- MgZn3S2Se2 in No. 6: DFT-PBEsol energy of formation -0.85 eV/atom
- Rh2CuNi3 in No. 65: r2SCAN+rVV10 energy of formation 0.12 eV/atom
- Au3AsSe4 in No. 215: DFT-r2SCAN energy of formation 0.08 eV/atom
- BaCaBiSbO6 in No. 146: mBEEF energy of formation -2.24 eV/atom